Simulation summary

Calculations on the gas-phase dissociative ionization e⁻ + Nb(OEt)4 → Nb(OEt)3⁺ + OEt + 2 e⁻ with r2SCAN-D4//ωB97X-D3(BJ) (remark: not checked against measurements; a structure keeps a stray imaginary mode) yield a thermochemical threshold energy at 0 K of 9.18 eV.

With r2SCAN + spin-orbit coupling, we obtain for gamma-MoC (P-6m2) (r2SCAN structure) a product ρλ of resistivity and mean free path (constant mean free path, along a) of 16.1 ×10⁻¹⁶ Ω m², a product ρλ of resistivity and mean free path (constant mean free path, along c) of 20.6 ×10⁻¹⁶ Ω m² and a product ρλ of resistivity and mean free path (constant mean free path, from the conductivity's mean over directions) of 17.4 ×10⁻¹⁶ Ω m².

With HSE06, we obtain for Ca-doped tetragonal (P42/nmc) ZrO2 with Ca on 3.12% of cation sites and compensating vacancies on 1.56% of O sites (0 GPa, Zr31CaO63 quasirandom supercell, single configuration) (remark: not checked against measurements) a mean optical permittivity of 4.68.

With r2SCAN+rVV10, we obtain for one tantalum atom on an unsupported 1T-phase SnS2 monolayer with one sulfur vacancy on the upper side (remark: not checked against measurements; may not be converged; a trap on the path costs more to leave) a barrier to pass through the sheet from where it lands (from above) of 0.33 eV and a barrier to pass through the sheet from where it lands (from below) of 2.82 eV.